trigonal InAlN2 in P3m1; LDA (remark: without LO-TO splitting); top optical phonon: 723 cm-1
orthorhombic Pb2ZrTiO6 in Pmm2; SevenNet-l3i5 (machine-learned potential) (remark: without LO-TO splitting); top optical phonon: 716 cm-1
CsCl-type RuAl, -2.4% biaxial strain in the (001) plane; PBE (remark: without LO-TO splitting); top optical phonon: 328 cm-1
monoclinic Sc4Y3N7 in C2/m; PET-OMat-S (machine-learned potential) (remark: without LO-TO splitting); top optical phonon: 600 cm-1